Computed values

Crystal & System & Method & Remark & Result \\
\hline
cubic SrTiO3(110)/tetragonal AlInP2(100) [zincblende (110)] stack & - & r2SCAN+rVV10 with HSE06 band edges & - & valence offset (film less substrate) -3.15 eV; conduction offset (film less substrate) -2.00 eV \\
Hf2Ga/Si(110) interface & - & r2SCAN meta-GGA & - & interface energy 0.09 J/m² \\
Pnma Sb2S3(100) on P63/mmc GaSe(0001) & - & r2SCAN+rVV10 with HSE06 band edges & - & valence offset (film less substrate) -0.33 eV; conduction offset (film less substrate) -0.34 eV \\
HfO2(011) [Pbca] on a tetragonal Mo2N(101) substrate, which rearranged & - & r2SCAN+rVV10 & this method missed its lab check & static permittivity of the film along the normal 20.0 \\
Ta(110)/PtCoO2(01−12) (delafossite type) interface & - & r2SCAN+rVV10 & - & spacing 1.61 Å \\
V3Pd/Ge(111) interface & - & r2SCAN meta-GGA & - & interface energy 0.14 J/m² \\
Al3Si on an a-HfO2 substrate & - & r2SCAN meta-GGA & a learned potential made the glass; this method failed a lab check: effective work function on HfO₂ & effective work function 3.566 eV \\
O as an interstitial at the interface of TiSi(010) on Si(110) & 0.8×10¹⁴ per cm² & r2SCAN meta-GGA & a nearly equal site gives another shift; the contact is strongly strained; an idealized interface; this method failed its lab check & segregation energy (from the interior of Si) -0.41 eV; segregation energy (from the interior of TiSi) -1.72 eV \\